First-principles data

When antimony on the tellurium site in orthorhombic Ge4 Se3 Te1 [Pmn2$_{1}$] is calculated with a hydrogen-like model (on r2SCAN+rVV10's band mass) (remark: a hydrogen-like estimate), the defect's acceptor level, above the valence-band top is 0.00 eV and the defect's deepest level, from the nearer band edge is 0.00 eV.
When the (0001) surface of Cs3Fe2F9 [P63/mmc] is calculated with r2SCAN+U, the surface energy is 0.16 J/m2.
When interstitial H in stannite Cu2HgSnSe4 [I-42m] is calculated with the study of a defect (r2SCAN, against HSE06's band edges), the defect's formation energy in mid-gap, under the growth that favours it is 1.21 eV.
When Y3Sn4 [Cmcm] is calculated with r2SCAN meta-GGA, the shear modulus is 39 GPa and the Young's modulus is 98 GPa.
We ran r2SCAN meta-GGA on monoclinic Ce2 Ni1 Ru1 [P2$_{1}$/c] and found that its volume is 20.2 Å³/atom.
When monoclinic Cd1 Cu2 S1 Se3 Sn1 [Cm] is calculated with HSE06 hybrid DFT, the computed least direct gap is 0.76 eV.
When the (110) surface of KGaTe2 [I-42d] (sites: 1) is calculated with RPA, on RPBE's structures (remark: relaxed again to a c axis 16% longer than its try's), the adsorption energy of H in the RPA is 0.85 eV.
We ran r2SCAN meta-GGA on Hf2Zn3 [Cmcm] and found that its density is 10.69 g/cm³, its energy above competing phases is 22 meV/atom, its cohesive energy is 3.68 eV/atom and its states at Fermi level is 0.63 per eV per atom.